PET-MAD-S 1.6+D3(BJ) (machine-learned potential) predicts that lithium magnesium zinc nitride (Li2MgZnN2) (R3m) has a volume of 9.6 Å³ per atom.
HSE06 gives CaTi2Ir3 (P4/mmm) a density of states within about 0.2 eV of the Fermi level of 0.395 states/eV per atom.
PBEsol predicts that BAlAs2 (Pmm2) (-1.5% biaxial strain in the (001) plane) has a lowest optical phonon at the zone centre (negative if imaginary) of 58.58 cm⁻¹.
PBEsol predicts that TaRhNi4 intermetallic (F-43m) (-1.5% biaxial strain in the (001) plane) has a density of states within about 0.2 eV of the Fermi level of 1.095 states/eV per atom, an energy relative to the unstrained cell of 7.732 meV/atom and a mean in-plane stress, positive in tension of -7.212 GPa.